First-principles data

formula & symmetry & method & result \\
\hline
Cs5CoO2Te & P4/mmm & r²SCAN+rVV10 & d$_{NN}$(Co–O) 1.73 angstrom; d$_{NN}$(Cs–O) 2.98 angstrom; d$_{NN}$(Cs–Te) 3.96 angstrom \\
SrTiNi2 & P4/mmm & r2SCAN & smallest nickel–nickel separation d$_{min}$ 2.48 angstrom; d$_{NN}$(Ti–Ni) 2.55 angstrom; smallest strontium–strontium separation d$_{min}$ 3.15 angstrom \\
BaMgAu2 & R-3m & r2SCAN & d$_{NN}$(Mg–Au) 2.79 angstrom; d$_{NN}$(Ba–Au) 3.40 angstrom \\
Cs$_4$Ga$_2$Se$_5$ & P$\bar{1}$, no. 2 & r²SCAN+rVV10 & d$_{NN}$(Ga–Se) 2.36 angstrom; d$_{NN}$(Cs–Se) 3.36 angstrom \\
SrCa$_4$InAl$_5$ & P$\bar{6}$m2, no. 187 & r2SCAN & smallest aluminum–aluminum separation d$_{min}$ 2.69 angstrom; d$_{NN}$(Sr–Al) 3.16 angstrom; d$_{NN}$(Sr–In) 3.25 angstrom; d$_{NN}$(Ca–Al) 3.27 angstrom \\
La$_2$MgPd$_3$Si$_4$ & P$\bar{4}$m2, no. 115 & r2SCAN & d$_{NN}$(Pd–Si) 2.45 angstrom; d$_{NN}$(Mg–Si) 2.63 angstrom; d$_{NN}$(La–Si) 3.24 angstrom \\
Ba$_3$TiTa$_4$O$_{15}$ & Pc, no. 7 & r2SCAN & d$_{NN}$(Ti–O) 1.78 angstrom; d$_{NN}$(Ta–O) 1.90 angstrom; d$_{NN}$(Ba–O) 2.72 angstrom \\
Mg6Bi2AsN & Fm-3m & r2SCAN & d$_{NN}$(Mg–N) 2.13 angstrom; d$_{NN}$(Mg–As) 2.56 angstrom; d$_{NN}$(Mg–Bi) 3.32 angstrom \\